crystal & space group & system & theory & remark & isotropic ⁴³Ca hyperfine coupling a [MHz] & anisotropic ⁴³Ca hyperfine constant b (A∥ = a + 2b) [MHz] \\
\hline
wurtzite aluminium nitride & P6$_{3}$mc & Al-site Be next to Al-site Ca, charge -1, spin 1/2, about C1 symmetry, nucleus: Ca with 5 N at 2.18 to 2.92 Å, part of the defect, 2.21 Å from the atom with the most spin & DD-PBE0 on HSE06 geometries & the isotropic part lacks core polarization & -25.1 & -7.76 \\